cubic Mo4Fe2C (Fd-3m) by r²SCAN → avg. Bader vol. (Mo) 14.5 Å^3, avg. Bader vol. (Fe) 11.8 Å^3, avg. Bader vol. (C) 9.7 Å^3
trigonal Ba3CoPu2O9 (P-3m1) by r2SCAN+U → atomic volume 15 Å^3/atom
monoclinic Sr3CaMg (C2/m) by r²SCAN → C11 23.0 GPa, C12 10.8 GPa, C13 11.1 GPa, C22 24.1 GPa, C23 13.5 GPa, C33 18.5 GPa
monoclinic Sr5V2N6 (C2/c) by r²SCAN → C46 -8.0 GPa
orthorhombic Y2GeAs (Cmcm) by r²SCAN → bulk elastic modulus 81 GPa
monoclinic Y2Ni3Ge2 (C2/m) by r²SCAN → interband ε_2 at 3 eV 11, interband ε_2 at 5 eV 7.7
MnNiPdGa (F-43m) by r²SCAN → absorption cross section per unit volume of a small sphere in water from 400 to 700 nm 22 μm²/μm³, absorption cross section per unit volume of a small sphere in water from 700 to 1350 nm 8.0 μm²/μm³
Mg6AlS8 (Fm-3m) by r²SCAN → electric field gradient V_zz at Mg -0.17 ×10²¹ V/m², (V_xx − V_yy)/V_zz at the Mg site 0.64, abs(C_Q) for Mg 0.809 MHz, highest NQR transition frequency for Mg 0.227 MHz, electric field gradient V_zz at Al 0.00 ×10²¹ V/m²
Ti(AsO4)F (C2/c) by r²SCAN → average Bader charge of Ti 2.47 e, average Bader charge of As 2.92 e, average Bader charge of O -1.17 e, average Bader charge of F -0.71 e
La2Rh4CuGa3 (P-4m2) by r²SCAN → La 5d projected DOS at the Fermi level (states/eV per La atom) 0.52, La 4f projected DOS at the Fermi level (states/eV per La atom) 0.063, Rh 4d projected DOS at the Fermi level (states/eV per Rh atom) 0.34, Cu 3d projected DOS at the Fermi level (states/eV per Cu atom) 0.11, Ga 4s projected DOS at the Fermi level (states/eV per Ga atom) 0.058, Ga 4p projected DOS at the Fermi level (states/eV per Ga atom) 0.47
triclinic Y4Hf3O12 (P-1) by r²SCAN → electron DOS effective mass 2.3 mₑ, effective conduction band density of states (300 K) 8.6e+19 per cm³, splitting between the lowest and second-lowest conduction bands 0.14 eV, hole effective mass m_h* 7.9 mₑ, effective hole mass for density of states calculations 11 mₑ, 300 K effective density of valence-band states N_V 9e+20 per cm³
orthorhombic Tm6Ni2Sn (Immm) by r²SCAN → density of states at the Fermi level with spin-orbit coupling 0.75 per eV per atom